DFT results

With PBEsol, we obtain for Ca3Ag2 in P4/mbm a density of electronic states g(E) within roughly 0.2 eV on either side of the Fermi level of 0.754 states/eV per atom.

Calculations on the (100) surface of Pb4CdTe5 in C2/m (7.7 Å film) with HSE06 yield an electron affinity (EA) of 4.0 eV.